Calculated properties

Q: What does LAK on r2SCAN geometries give for C2/m β-Ga₂O₃ with 4.17% Ge-for-Ga substitution (1.6×10²¹ dopants per cm³) (r2SCAN cell dimensions of the dopant-free crystal, periodic neutral dopants on 4-coordinate sites with O ligands, local point group m, spin-orbit effects excluded) (remark: not checked against measurements; another form is close in energy, and other methods may prefer it)?
A: The shift of the valence band edge on doping (aligned at the host's cores) is -0.053 eV, the spectral weight kept by the valence band edge is 96 %, the share of the valence band edge on Ge is 0.1 %, the shift of the conduction band edge on doping (aligned at the host's cores) is -0.165 eV, the spectral weight kept by the conduction band edge is 98 % and the share of the conduction band edge on Ge is 4.2 %.

Q: What does HSE06 on r2SCAN geometries give for Si3Ge (P-4m2) with In on 2.08% of the Si sites (7.5×10²⁰ cm⁻³) (ordered alloy, periodic array of neutral dopants, site beside 2 Si and 2 Ge, at the undoped r2SCAN lattice, site symmetry mm2, no spin-orbit coupling) (remark: not checked against measurements; another form is close in energy, and other methods may prefer it)?
A: The shift of the valence band edge on doping (aligned at the host's cores) is 0.200 eV, the spectral weight kept by the valence band edge is 89 %, the share of the valence band edge on In is 5.3 %, the shift of the conduction band edge on doping (aligned at the host's cores) is 0.043 eV, the spectral weight kept by the conduction band edge is 97 % and the share of the conduction band edge on In is 1.2 %.